Calculated properties

| formula | theory | remark | result |
|---|---|---|---|
| reaction CoCp(CO)2(g) + 4 O3(g) → Co(s) + 7 CO2(g) + 5/2 H2(g) | optB88-vdW//rev-vdW-DF2 | this method missed its lab check, putting depositions too far uphill | ΔEel for the reaction -30.54 eV; reaction free energy at 200 °C with each gas at 1 bar -33.30 eV; reaction free energy at 300 °C with each gas at 1 bar -33.83 eV; reaction free energy at 400 °C with each gas at 1 bar -34.36 eV |
| CH3CH2CH2CH* → CH3CH2CH2C* + H*, Al/Cu-terminated η2-CuAl(001), axes b < c < a | rev-vdW-DF2 | - | d(C–H) at the transition state for the bond being cleaved 1.81 angstrom; rigid-slab imaginary frequency at the first-order saddle point, given as a positive number 795 cm^-1; net adsorbate charge at the transition state from Bader analysis -1.53 e; ZPE correction to the forward barrier -0.15 eV |